According to HSE12, Zr2AlC (space group R3m) has a density of electronic states g(E) within roughly 0.2 eV on either side of the Fermi level of 0.199 states/eV per atom and a mean Fermi speed of 7.083 10⁵ m/s.
At the r2SCAN+SOC level, NbPt6Sn (space group P4/mmm) shows a density of electronic states g(E) within roughly 0.2 eV on either side of the Fermi level of 0.620 states/eV per atom.
At the TPSS level, ScPdNiIn (space group F-43m) shows a density of electronic states g(E) within roughly 0.2 eV on either side of the Fermi level of 0.560 states/eV per atom and a mean Fermi speed of 5.535 10⁵ m/s.
According to rMS-RPBEl, Mo₂IrNi (space group P4/mmm) has a density of electronic states g(E) within roughly 0.2 eV on either side of the Fermi level of 0.686 states/eV per atom and a mean Fermi speed of 4.161 10⁵ m/s.
At the r²SCAN level, Ta₂VN₃ (space group Amm2) shows a density of electronic states g(E) within roughly 0.2 eV on either side of the Fermi level of 0.070 states/eV per atom.
According to r²SCAN, Mg₃La (space group I4/mmm) has a density of electronic states g(E) within roughly 0.2 eV on either side of the Fermi level of 0.667 states/eV per atom.
At the AM05 level, YPtInAl₄ (space group P4/mmm) shows a density of electronic states g(E) within roughly 0.2 eV on either side of the Fermi level of 0.387 states/eV per atom.
At the WC level, BaFe2PAs (space group I4mm) (+0.75% uniaxial strain along [100]) shows a density of electronic states g(E) within roughly 0.2 eV on either side of the Fermi level of 0.583 states/eV per atom.
According to GGA-PBEsol, NiIr2 (space group P-3m1) (on the lattice of RuIr2) has a density of electronic states g(E) within roughly 0.2 eV on either side of the Fermi level of 1.397 states/eV per atom, a mean Fermi speed of 3.655 10⁵ m/s, a spin polarization near EF of -20.27 % and a largest local magnetic moment (spin contribution) of 0.372 μB.
According to r2SCAN+rVV10, V3Ni2 (space group I4/mmm) (+2% uniaxial strain along [001], other dimensions held) has a density of electronic states g(E) within roughly 0.2 eV on either side of the Fermi level of 0.860 states/eV per atom, an energy relative to the unstrained structure of 5.736 meV per atom and a longitudinal stress in uniaxial tension (+) or compression (−) of 7.528 GPa.
According to HSEsol, LaPtAs (space group P-6m2) has a density of electronic states g(E) within roughly 0.2 eV on either side of the Fermi level of 0.264 states/eV per atom and a mean Fermi speed of 3.972 10⁵ m/s.
According to revTPSS, CaAlSi (space group Cmcm) has a density of electronic states g(E) within roughly 0.2 eV on either side of the Fermi level of 0.448 states/eV per atom.
At the GGA-PBEsol level, PtTe₂ (space group P-3m1) (+2.25% shear deformation between [1-100] and [11-20]) shows a density of electronic states g(E) within roughly 0.2 eV on either side of the Fermi level of 0.419 states/eV per atom, a mean Fermi speed of 5.808 10⁵ m/s, an energy relative to the unstrained structure of 2.197 meV per atom and a shear stress τ of 1.252 GPa.
According to TPSS, PdAuIn₂ (space group P-3m1) (biaxially strained by +3% in the (0001) plane, cell otherwise fixed) has a density of electronic states g(E) within roughly 0.2 eV on either side of the Fermi level of 0.427 states/eV per atom and a mean Fermi speed of 9.247 10⁵ m/s.
At the GGA-PBEsol level, ZrPdSn (space group P6₃mc) shows a density of electronic states g(E) within roughly 0.2 eV on either side of the Fermi level of 0.286 states/eV per atom and a relative energy vs. the F-43m polymorph of 46.55 meV per atom.
At the r2SCAN+D3(BJ)-ATM level, Na₃HgF₆ (space group R3) (remark: doubtful: the average over energy may be far from the value at the Fermi level itself, and can even change the other way) shows a density of electronic states g(E) within roughly 0.2 eV on either side of the Fermi level of 1.018 states/eV per atom.
At the PBEsol+SOC level, RuNiZn₂ (space group P4/mmm) shows a density of electronic states g(E) within roughly 0.2 eV on either side of the Fermi level of 0.941 states/eV per atom.
At the r²SCAN level, Ti3MoN4 (space group P-6m2) (on the lattice of W3MoN4) shows a density of electronic states g(E) within roughly 0.2 eV on either side of the Fermi level of 0.631 states/eV per atom.
At the HSE level, CoRh2Pt (space group I-4m2) shows a density of electronic states g(E) within roughly 0.2 eV on either side of the Fermi level of 0.603 states/eV per atom, a spin polarization near EF of 29.34 % and a largest local magnetic moment (spin contribution) of 2.494 μB.
According to HISS, MoRh₂Cu (space group Pmmm) has a density of electronic states g(E) within roughly 0.2 eV on either side of the Fermi level of 0.386 states/eV per atom and a mean Fermi speed of 7.856 10⁵ m/s.
At the r2SCAN+SOC level, Cu3Zn (space group I4/mmm) shows a density of electronic states g(E) within roughly 0.2 eV on either side of the Fermi level of 0.276 states/eV per atom and a mean Fermi speed of 11.85 10⁵ m/s.
According to vdW-DF3-opt2, BaSrNi₂Si₂ (space group P4mm) (lattice parameters set to BaCaNi₂Si₂ values) has a density of electronic states g(E) within roughly 0.2 eV on either side of the Fermi level of 0.754 states/eV per atom.
According to SCAN, BaAu₃Ag₂ (space group P6/mmm) has a density of electronic states g(E) within roughly 0.2 eV on either side of the Fermi level of 0.501 states/eV per atom.
At the r2SCAN+rVV10 level, MnPtNi4 (space group Cmmm) (-0.75% uniaxial strain along [100]) shows a density of electronic states g(E) within roughly 0.2 eV on either side of the Fermi level of 0.718 states/eV per atom, a spin polarization near EF of -49.73 % and a largest local magnetic moment (spin contribution) of 3.785 μB.
According to GGA-PBEsol, ZrVSn (space group P4/nmm) (on the lattice of ZrTiSn) has a density of electronic states g(E) within roughly 0.2 eV on either side of the Fermi level of 0.615 states/eV per atom, an isotropically averaged Drude plasma energy of 3.065 eV, a ħω_p,ab of 3.446 eV, a c-axis Drude plasma frequency of 2.104 eV, a mean ρ0 × λ over crystal directions of 19.33 10⁻¹⁶ Ω m² and a basal-plane resistivity scaling figure of merit (ρ0λ) of 15.56 10⁻¹⁶ Ω m².
According to r2SCAN+D3(BJ)-ATM, Y₃As₂Bi (space group P-3m1) ((0001)-plane biaxial strain: -1.6%) has a density of electronic states g(E) within roughly 0.2 eV on either side of the Fermi level of 0.187 states/eV per atom, an energy relative to the unstrained structure of 5.664 meV per atom and a direction-averaged in-plane stress σip (positive for tension) of -2.082 GPa.
At the r2SCAN+rVV10 level, CrSe2 (space group P-3m1) shows a density of electronic states g(E) within roughly 0.2 eV on either side of the Fermi level of 0.496 states/eV per atom, a mean Fermi speed of 4.661 10⁵ m/s, a spin polarization near EF of 52.72 % and a largest local magnetic moment (spin contribution) of 2.760 μB.
According to GGA-PBEsol, AlB₄N₄P (space group R3m) (+1.2% shear deformation between [11-20] and [1-100]) has a density of electronic states g(E) within roughly 0.2 eV on either side of the Fermi level of 0.050 states/eV per atom, an energy relative to the unstrained structure of 0.482 meV per atom and a shear stress τ of 1.880 GPa.
According to HSE, V₄In₂CO (space group P-3m1) has a density of electronic states g(E) within roughly 0.2 eV on either side of the Fermi level of 0.455 states/eV per atom.
According to TM, Nb₂CuCS₂ (space group P3m1) has a density of electronic states g(E) within roughly 0.2 eV on either side of the Fermi level of 0.269 states/eV per atom.
At the r2SCAN+D3(BJ)+SOC level, Ti₂IrAg (space group P4/mmm) shows a density of electronic states g(E) within roughly 0.2 eV on either side of the Fermi level of 0.863 states/eV per atom and a mean Fermi speed of 2.881 10⁵ m/s.
At the optB88-vdW level, YW₂Si₂C (space group P4/mmm) shows a density of electronic states g(E) within roughly 0.2 eV on either side of the Fermi level of 0.425 states/eV per atom.